DFT results

r²SCAN+rVV10 run on Pt0.5Ni0.5Te2 (P-3m1, No. 164), random solid solution finished: volume = 23.9 Å³ per atom
r²SCAN+rVV10 run on AsSbTe3 (R-3m), random alloy finished: volume = 30.9 Å³ per atom